Simulation summary

TiSi2 (Fddd), Hf_Si defect, axes labelled so that c > b > a by r2SCAN (remark: not checked against measurements) → E_f − E_f,min for Hf sites, Ti-rich limit bounded by zero native defect formation energy 0.14 eV, E_f − E_f,min for Hf sites, Si-rich limit bounded by zero native defect formation energy 5.63 eV, relative formation energy of Hf (most stable site = 0) at chemical potentials midway between the two limits 2.89 eV
NiAl (Pm-3m), Hf_Ni defect by PBEsol (remark: not checked against measurements) → E_f − E_f,min for Hf sites, Ni-rich limit bounded by zero native defect formation energy 3.04 eV, E_f − E_f,min for Hf sites, Al-rich limit bounded by zero native defect formation energy 1.05 eV, relative formation energy of Hf (most stable site = 0) at chemical potentials midway between the two limits 2.04 eV